Simulation summary

PdNb2Se6 [C2/m], (100) plane strained biaxially by +1.5%, remaining dimensions unchanged by vdW-DF-cx → DOS near EF (about ±0.2 eV) 0.574 states/eV per atom
Hf2Ga3Si [Fddd] by SevenNet-0 (machine-learned potential) → enthalpy of formation -0.39 eV atom⁻¹
LiAcFeH6 [P3m1] by r²SCAN → V/N 9.9 Å3/atom
LiSnCl3 [Pm] by GGA-PBEsol → transverse elastic wave velocity in the polycrystal 1.245 km/s, Debye temperature from elastic wave velocities 138.1 K